Compound	Space group	System	Theory	net magnetization [Bohr magnetons per atom]
Mn2P (10-10) surface	P-62m	film thickness 5.2 Å	PBEsol	1.61